Calculated properties

According to rev-vdW-DF2, H2 on the Al-terminated (100) surface of RuAl precovered with 22.3 O/nm² (cell cross-section 1.07 nm^2) (remark: the surface itself rearranges; may include a further rebuilding of the surface) has a d(H–H) in the adsorbate of 0.75 Å.